Computed values

crystal & space group & functional & remark & result \\
\hline
tetragonal SrPd2In2 & I4/mmm & DFT-r2SCAN & - & magnetic moment 0.00 μ_B/atom \\
ScRh6P4 & P-6 & DFT-r2SCAN & - & magnetic moment 0.00 μ_B/atom \\
monoclinic SbTeI & C2/m & an independent-particle absorption spectrum (r2SCAN+rVV10, shifted to G0W0's gap) & - & optical absorption coefficient α at 1064 nm 0.00 per μm; birefringence at a wavelength of 1064 nm 0.667; n at 1064 nm 3.53; calculated energy of the absorption threshold above the fundamental gap 0.45 eV \\
monoclinic Li4(BH4)Cl3 & Cc & DFT-r2SCAN & - & max. k_t² 4.4 %; piezoelectric charge coefficient d33 along the direction of its maximum 18.2 pC/N; maximum longitudinal piezoelectric stress coefficient 0.28 C m⁻²; maximum e31,f 0.38 C m⁻²; piezoelectric voltage coefficient g33 along the direction of its maximum 281.0 mV m/N; maximum energy harvesting figure of merit e31,f²/ε 2.4 GPa \\
YMnH8 & Fm-3m & DFT-PBEsol & - & highest magnetic moment on any atom 0.12 μ_B; spontaneous magnetization 0.03 T; magnitude of the spin polarisation of the Fermi-level density of states 89 %; magnetic energy difference ΔE = E_other − EFM (lowest-energy other order) 4 meV per magnetic atom \\
tetragonal Mn3SbN & P-4m2 & DFT-r2SCAN & - & current spin polarization 0.0 %; lowest plasma frequency ωp along any direction 1.57 eV; ħω_p (largest principal component) 2.40 eV; ρ0λ 46.3 10⁻¹⁶ Ω m²; (ρλ)_min (best transport axis) 39.5 10⁻¹⁶ Ω m²; highest ρλ among the transport axes 70.7 10⁻¹⁶ Ω m² \\
hexagonal CaY2Co2 & P-6m2 & DFT-r2SCAN & - & calculated band gap 0.00 eV \\
Dy3Hg2TlSn2 & Cmcm & a learned potential, Reuss's bound at 300 K, on a structure that the potential relaxed and DFT didn't & - & Reuss bulk modulus at 300 K from a machine-learning interatomic potential 63.8 GPa \\
rhombohedral AgSn5Sb3P & R3m & r2SCAN, for the best-conducting or the mean polarisation & - & lowest plasmon energy for the most conductive or the average polarisation 14.89 eV \\
NaSbSe2 & R-3m & DFT-r2SCAN & - & static relative permittivity 120.5 \\
monoclinic Rb4WO5 & C2 & DFT-r2SCAN & without LO-TO splitting & highest phonon wavenumber at q = 0 (without LO–TO splitting) 826 cm⁻¹ \\
IrTeCl & C2/m & r2SCAN+rVV10 & - & mass density 8.32 g cm⁻³; atomization energy per atom 4.26 eV per atom \\
cubic LaCuPb3 & Pm-3m & DFT-r2SCAN & - & magnetic moment 0.00 μ_B/atom \\
cubic Sr10Al2ClF25 & Fd-3m & DFT-r2SCAN & - & static relative permittivity 8.5 \\
cubic Cs6HTe2F & Fm-3m & r2SCAN+rVV10 & - & static relative permittivity 10.5 \\
Th3P4-type La3Te4 & - & DFT-r2SCAN & - & magnetic moment 0.00 μ_B/atom \\